* Ca₅Pd₆Sn (space group #71): DFT-r2SCAN volume 21 Å3/atom
* La6Sn3N2 (space group I4/mmm): DFT-r2SCAN volume 30 Å3/atom
* Y2In5Ga (space group Pbam): DFT-r2SCAN volume 24 Å3/atom
* Mg₃Zn₁₃ (space group #38): DFT-r2SCAN volume 15 Å3/atom
* InMg₅ (space group #65): DFT-r2SCAN volume 22 Å3/atom
* alpha-Mg3Bi2 (space group P-3m1): r2SCAN+rVV10 volume 28 Å3/atom
* CrF₈Sc₂ (space group #12): r2SCAN+U volume 13 Å3/atom
* MgSn (space group #59): DFT-r2SCAN volume 24 Å3/atom
* Tl3LaSb2Se6 (space group C2/m): r2SCAN+rVV10 volume 29 Å3/atom
* GdSbTe (space group #129): r2SCAN+rVV10 volume 28 Å3/atom
* Ir₂MnPt (space group #123): DFT-r2SCAN volume 14 Å3/atom
* Ga₂Ni₃Zn (space group #123): DFT-r2SCAN volume 12 Å3/atom
* BaNa₂O₇Ta₂ (space group #139): DFT-r2SCAN volume 14 Å3/atom
* Mg8Pd2Zn (space group Cm): DFT-r2SCAN volume 19 Å3/atom
* Cl₄CuZn (space group #2): r2SCAN+rVV10 volume 21 Å3/atom
* Ga₂MgZn₄ (space group #2): DFT-r2SCAN volume 16 Å3/atom